{"formula": "W (110), bare", "case": "HfCl4 adsorbed on a full inhibitor layer of (dimethylamino)dimethyl(3,3,3-trifluoropropyl)silane (bound by SiMe2(C2H4CF3)(NMe2) → SiC6H13NF3* + CH3*; 1.3 per nm²), lateral cell area 1.48 nm², under 10 Pa of gas", "xc": "transition-state theory on optB88-vdW//r²SCAN+rVV10", "remark": "not checked against measurements; the inhibitors move aside, over an unknown barrier; with estimated vibrations", "log10 of the equilibrium fractional coverage by the intact molecule, ignoring reactions (250 °C)": -0.1}
{"formula": "amorphous HfO2 with 6.7 F per nm²", "case": "MoO2Cl2 adsorbed, 1.19 nm² cell, gas at 10 Pa", "xc": "transition-state theory on HSE06-D3(BJ)//r²SCAN+rVV10", "remark": "not checked against measurements; includes a rearrangement of the surface; one patch of a glass that a learned potential made; the slab has a lower form", "log10 of the equilibrium fractional coverage by the intact molecule, ignoring reactions (250 °C)": 0.0}
{"formula": "clean (100) surface of TiN", "case": "H2O adsorbed on a full inhibitor layer of butanal (bound by butanal → C4H7O* + ½ H2; 5.6 per nm²), lateral cell area 1.78 nm², under 10 Pa of gas", "xc": "transition-state theory on r²SCAN+rVV10", "remark": "this method missed its lab check on layers' densities and losses; includes a rearrangement of the surface", "log10 of the equilibrium fractional coverage by the intact molecule, ignoring reactions (250 °C)": -2.6}
{"formula": "amorphous SiO₂ surface with 4.1 F atoms per nm²", "case": "(1-ethyl-1,4-cyclohexadiene)(ethylbenzene)ruthenium adsorbed, lateral cell area 1.45 nm², under 10 Pa of gas", "xc": "transition-state theory on ωB97M-V//r²SCAN+rVV10", "remark": "not checked against measurements; crowded by its periodic images; one patch of a glass that a learned potential made; the slab has a lower form", "log10 of the equilibrium fractional coverage by the intact molecule, ignoring reactions (250 °C)": -6.3}